Calculations on the (100) surface of BiF3 (Pnma) (13.0 Å film) with vdW-DF3-opt1 yield a theoretical minimum direct band gap of 4.532 eV.
With HISS+SOC, we obtain for the (11-20) surface of SrBeSbH (P3m1) (8.4 Å film) a theoretical minimum direct band gap of 2.205 eV.
With sX-LDA, we obtain for rubidium sodium sulfide (RbNaS) (P4/nmm) a theoretical minimum direct band gap of 2.794 eV.
Calculations on the (1 1 0) surface plane of cesium potassium antimonide (CsK2Sb) (Fm-3m) (9.1 Å thick) with HSEsol yield a theoretical minimum direct band gap of 0.594 eV. Experiment gives bulk CsK2Sb (Fm-3m) a band gap of 1.0 eV.
With SG4, we obtain for the (11-20) surface plane of InAl4N2P3 (R3m) (5.5 Å thick) a theoretical minimum direct band gap of 0.682 eV.
With HSEsol, we obtain for a (0001)-cut slab of Ge3N4 (thickness ≈ 8 Å, As substituted for the outermost N) a theoretical minimum direct band gap of 2.083 eV.
With hybrid DFT (HSE06), we obtain for the (0 1 0) surface plane of Rh2O3(II)-type Ga2O3 (10.0 Å thick) a theoretical minimum direct band gap of 2.708 eV. Measurements on bulk Ga2O3 (β, C2/m) find a smallest direct gap of 4.9 eV (ARPES).
With DFT-PBEsol, we obtain for the (11-20) surface plane of HgZn4STe4 (R3m) (8.5 Å thick) a theoretical minimum direct band gap of 1.449 eV.
With hybrid DFT (HSE06), we obtain for barium indium telluride (BaIn2Te4) (P4/nbm) a theoretical minimum direct band gap of 1.630 eV.
Calculations on TlSe-type KInS2 (I4/mcm) with DFT-PBEsol yield a theoretical minimum direct band gap of 2.184 eV.
Calculations on the (010) surface of Al4PAsSb2 (Cm) (6.2 Å film) with hybrid DFT (HSE06) yield a theoretical minimum direct band gap of 0.784 eV.
Calculations on the (010) surface of Rb2CuVS4 (Fddd) (16.6 Å film) with HSE12s yield a theoretical minimum direct band gap of 2.007 eV.
With HSEsol, we obtain for Al2PSb (R3m) a theoretical minimum direct band gap of 1.198 eV.
Calculations on Ga2AlPAs2 (Imm2) with GW (G0W0@r2SCAN) yield a theoretical minimum direct band gap of 2.150 eV.
Calculations on the (001) surface of Ti8Zn (I4/mmm) (3.9 Å film) with DFT (r2SCAN) (remark: doubtful: the gap is so narrow that the bands may be crossed or inverted) yield a theoretical minimum direct band gap of 0.039 eV.
Calculations on Cd4ZnSTe4 (R3m) with hybrid DFT (HSE06) yield a theoretical minimum direct band gap of 1.162 eV.